DFT results

[r²SCAN+rVV10] wurtzite GaN containing 33.3 at.% scandium relative to total cations, (0001) thin film under +3% biaxial strain, one quasirandom Ga32Sc16N48 supercell: effective coordination number (ECN) of Ga = 4.0, mean Ga bond length = 1.981 Å, effective coordination number (ECN) of Sc = 4.0, mean Sc bond length = 2.107 Å, effective coordination number (ECN) of N = 3.9, mean N bond length = 2.014 Å
[r²SCAN+rVV10] zinc blende GaN co-doped with 4.17% Mg and 4.17% Zr on the cation sites, no applied stress, one SQS realization with cell contents Ga44Mg2Zr2N48: effective coordination number (ECN) of Ga = 4.0, mean Ga bond length = 1.948 Å, effective coordination number (ECN) of Zr = 4.0, mean Zr bond length = 2.054 Å, effective coordination number (ECN) of Mg = 4.0, mean Mg bond length = 2.037 Å
[r²SCAN+rVV10] wurtzite GaN with Dy on 25% of the cation sites, stress-free, one quasi-random Ga36Dy12N48 cell: effective coordination number (ECN) of Ga = 4.0, mean Ga bond length = 1.965 Å, effective coordination number (ECN) of Dy = 4.0, mean Dy bond length = 2.231 Å, effective coordination number (ECN) of N = 3.7, mean N bond length = 1.998 Å
[r²SCAN+rVV10] polar orthorhombic (Pca21) Hf0.5Zr0.5O2 with Ga on 6.25% of the cation sites and compensating vacancies on 1.56% of the O sites, clamped to the polar phase's (001) plane at -2% biaxial strain, in its own lowest orientation, one quasi-random Hf15Zr15Ga2O63 cell: effective coordination number (ECN) of Ga = 5.1, mean Ga bond length = 1.970 Å, effective coordination number (ECN) of Hf = 6.7, mean Hf bond length = 2.127 Å, effective coordination number (ECN) of Zr = 6.5, mean Zr bond length = 2.135 Å
[r²SCAN+rVV10] wurtzite GaN with Zn on 12.5% of the cation sites and Hf on 12.5% of the cation sites, stress-free, one quasi-random Ga36Zn6Hf6N48 cell: effective coordination number (ECN) of Ga = 3.9, mean Ga bond length = 1.950 Å, effective coordination number (ECN) of Hf = 4.0, mean Hf bond length = 2.040 Å, effective coordination number (ECN) of Zn = 3.9, mean Zn bond length = 2.030 Å
[r²SCAN+rVV10] wurtzite GaN with Li on 12.5% of the cation sites and Zr on 25% of the cation sites, stress-free, one quasi-random Ga30Zr12Li6N48 cell: effective coordination number (ECN) of Ga = 3.9, mean Ga bond length = 1.958 Å, effective coordination number (ECN) of Li = 3.8, mean Li bond length = 2.087 Å, effective coordination number (ECN) of Zr = 4.0, mean Zr bond length = 2.065 Å
[r²SCAN+rVV10] wurtzite GaN containing 16.7 at.% yttrium relative to total cations, (0001) thin film under -2% biaxial strain, one quasirandom Ga40Y8N48 supercell: effective coordination number (ECN) of Ga = 4.0, mean Ga bond length = 1.943 Å, effective coordination number (ECN) of Y = 4.0, mean Y bond length = 2.197 Å, effective coordination number (ECN) of N = 3.7, mean N bond length = 1.961 Å
[r²SCAN+rVV10] wurtzite GaN with Lu on 16.7% of the cation sites, (0001) film at -3% biaxial strain, one quasi-random Ga40Lu8N48 cell: effective coordination number (ECN) of Ga = 4.0, mean Ga bond length = 1.932 Å, effective coordination number (ECN) of Lu = 4.0, mean Lu bond length = 2.129 Å, effective coordination number (ECN) of N = 3.8, mean N bond length = 1.950 Å